Simulation summary

With transition-state theory on HSE06-D3(BJ)//r2SCAN+rVV10, we obtain for (2,4-dimethylpentadienyl)(ethylcyclopentadienyl)ruthenium adsorbed on a full inhibitor layer of butylphosphonic acid (bound by BuPO3H2 + OH* → PC4H10O3* + H2O; 0.7 per nm²) on amorphous SiO2 with a methylated surface, used as a model of SiOCH, having 2.8 Si-CH3 and 1.4 OH per square nanometer (A = 1.45 nm² per cell) (remark: not checked against measurements; one patch of a glass that a learned potential made; the slab may have a lower form; with estimated vibrations) a Arrhenius activation energy of molecular desorption (250 °C) of 0.85 eV, a log10 of the rate constant of molecular desorption in s⁻¹ (150 °C) of 8.7, a log10 of the rate constant of molecular desorption in s⁻¹ (250 °C) of 10.7 and a log10 of the rate constant of molecular desorption in s⁻¹ (350 °C) of 12.0.